The (La_Zr–F_O) defect complex in monoclinic zirconia (charge +1, spin 1/2, on the O site with 3 Zr at a mean 2.09 Å, about C1 symmetry, nucleus: La with 6 O at 2.29 to 2.44 Å and 1 F at 2.32 Å, part of the defect, 2.36 Å from the atom with the most spin) was studied in HSE06 (remark: a lower, rearranged state exists; the isotropic part lacks core polarization), where its isotropic hyperfine constant a_iso of ¹³⁹La equals 117 MHz and its lanthanum-139 axial hyperfine parameter b (with A∥ = a + 2b) equals 38.8 MHz. The (V_O–La_Al) defect complex in corundum (alumina) (charge +1, spin 1/2, about C1 symmetry, nucleus: La with 10 O at 2.15 to 3.00 Å, part of the defect, 2.99 Å from the atom with the most spin) was studied in DD-PBE0 on HSE06 geometries (remark: the isotropic part lacks core polarization), where its isotropic hyperfine constant a_iso of ¹³⁹La equals 556 MHz and its lanthanum-139 axial hyperfine parameter b (with A∥ = a + 2b) equals 76.1 MHz. Within r2SCAN on HSE06 geometries, the (Ta_Hf–La_Hf) defect complex in HZO in Pc (polar orthorhombic phase, Hf and Zr in alternate (001) planes, charge -1, spin 1/2, about C1 symmetry, nucleus: La with 8 O at 2.22 to 2.96 Å, part of the defect, 3.79 Å from the atom with the most spin) (remark: hardly checked against measurements for such a metal; the isotropic part lacks core polarization) is found to have an isotropic hyperfine constant a_iso of ¹³⁹La of -2.35 MHz and a lanthanum-139 axial hyperfine parameter b (with A∥ = a + 2b) of 1.02 MHz. The (O_i–Y_La) defect complex in A-lanthanum oxide (charge -1, spin 1/2, about Cs symmetry, nucleus: La with 7 O at 2.35 to 2.73 Å, 3.93 Å from the atom with the most spin) was studied in HSE06 (remark: this charge is never the stable one; the isotropic part lacks core polarization), where its isotropic hyperfine constant a_iso of ¹³⁹La equals 23.1 MHz and its lanthanum-139 axial hyperfine parameter b (with A∥ = a + 2b) equals 10.5 MHz. Within DD-PBE0 on HSE06 geometries, La_Hf in hafnium oxide in Pca2_1 (charge +2, spin 3/2, about C1 symmetry, nucleus: La with 8 O at 2.28 to 2.95 Å, part of the defect, 4.67 Å from the atom with the most spin) (remark: a lower, rearranged state exists; the ground state is unsure; the defect's images may have set the spin's place; the electron may be partly the host's own; the isotropic part lacks core polarization) is found to have an isotropic hyperfine constant a_iso of ¹³⁹La of 44.5 MHz and a lanthanum-139 axial hyperfine parameter b (with A∥ = a + 2b) of 13.9 MHz. Within PBEsol on HSE06 geometries, the (H_i–La_Hf) defect complex in hafnon (hafnium silicate) (charge +1, spin 1/2, about C1 symmetry, nucleus: La with 8 O at 2.24 to 2.50 Å and 1 H at 2.64 Å, part of the defect, 4.79 Å from the atom with the most spin) (remark: the defect's images may have set the spin's place; the isotropic part lacks core polarization) is found to have an isotropic hyperfine constant a_iso of ¹³⁹La of 12.4 MHz and a lanthanum-139 axial hyperfine parameter b (with A∥ = a + 2b) of 14.5 MHz.